| Compound | System | Functional | Remark | Average hopping distance along the lowest-barrier endless path [Å] |
|---|---|---|---|---|
| an extra He atom in amorphous TaN | mean over cells | r²SCAN on a learned potential's geometries | one hop may have a higher saddle; an unconverged hop may be higher; the chain of hops may not join up in DFT; a learned potential made the glass | 2.3 |